r²SCAN gives a Zn atom (bonded to 4 O; 3.83 Å from the defect) at an O vacancy holding one H (charge -1; as H on metal; the missing O was bonded to 2 In, 1 Ga and 1 Zn; nearest metals Zn at 2.1 Å, Ga at 2.2 Å, In at 2.6 Å, Ga at 3.2 Å and In at 3.2 Å) in reduced-density amorphous InGaZnO₄ (ρ = 4.75 g cm⁻³) (remark: such values missed their lab check; a learned potential made the glass; it may ionize in a larger cell; metals trap two of the electrons, and in HSE06 such forms are almost never as stable as charge +1; includes a lasting rearrangement of the glass) a QCC C_Q for Zn-67 of 29.4 MHz and an asymmetry η_Q of the quadrupole coupling tensor of 0.22.